PET-OMAD-S (machine-learned potential) run on Hg2 Mg1 Te6 Zn3 (space group Pmm2, #25), at p = 4 GPa finished: atomic volume = 29 Å³ per atom
revTPSS run on Rh1 Ti2 (space group I4/mmm, #139), -1.5% uniaxial strain parallel to [001] finished: N(E) within ~0.2 eV of EF = 0.479 states/eV per atom, average vF = 4.018 10⁵ m/s
r2SCAN meta-GGA run on Hf3Zr2N4 (space group C2/m), +2.4% biaxial strain in the (001) plane, other dimensions held finished: N(E) within ~0.2 eV of EF = 0.390 states/eV per atom, strain energy per atom = 24.19 meV per atom, mean in-plane stress (negative in compression) = 11.87 GPa
SOGGA run on Ru7Ni3 (space group P-6m2) finished: N(E) within ~0.2 eV of EF = 1.076 states/eV per atom